When HfTa<sub>2</sub>Nb<sub>2</sub> (R-3m) is calculated with r²SCAN+SOC, the D(E) averaged from about 0.4 eV below to about 0.4 eV above E<sub>F</sub> is 1.298 states/eV per atom.
We ran mTASK on a neutral Al monovacancy in Cs<sub>2</sub>NaAlF<sub>6</sub> (Fm-3m) (40-atom supercell) and found that its total magnetization of the cell is 2.999 μ_B and its largest single-site spin moment (m<sub>max</sub>) is 0.366 μ_B.